Computed values

formula & symmetry & theory & r2SCAN electron mean free path at 300 K [nm] \\
\hline
ZrZnGa$_{4}$Al$_{10}$ & P4/mmm & phonons alone in r2SCAN, at 300 K & 11.0 \\
Ta$_{2}$V$_{3}$Al & P6$_{3}$/mmc & phonons alone in r2SCAN, at 300 K & 1.1 \\
YCu$_{2}$Zn & P6$_{3}$/mmc & phonons alone in r2SCAN, at 300 K & 4.6 \\
Hf$_{2}$TiB$_{4}$N & R-3m & phonons alone in r2SCAN, at 300 K & 13.9 \\